Computed values

orthorhombic Fe3Rh4Zn (space group No. 47) | r²SCAN | states at the Fermi level: 0.30 per eV per atom